DFT results

| formula | symmetry | theory | volume [Å³/atom] |
|---|---|---|---|
| CsPu2Cl7 | Cmmm | r2SCAN+rVV10 | 32.6 |
| CsBiCdCl$_6$ | P312 | r2SCAN+rVV10 | 35.1 |
| Ca$_2$InSn | P2$_1$/m | r2SCAN | 30.8 |
| Na2ZnCoF7 | Imma | r2SCAN+U | 12.4 |
| Tl$_3$SeBr | C2/m | r2SCAN+rVV10 | 32.7 |
| Cs4AuI2Cl | P2/m | r2SCAN+rVV10 | 49.5 |
| Rb$_2$Pm$_2$PaSe$_6$ | C2/m | r2SCAN+rVV10 | 34.2 |
| Rb3AlSe3 | C2/m | r2SCAN+rVV10 | 34.5 |
| NbPd$_2$Pt$_3$ | P2$_1$/m | r2SCAN | 15.4 |
| Sr$_3$RhIn$_3$Ge$_2$ | P$\bar{6}$2m | r2SCAN | 25.1 |
| PbUCl$_6$ | P$\bar{3}$1c | r2SCAN+U | 31.6 |
| MgPt$_2$Ag | P4/mmm | r2SCAN | 15.8 |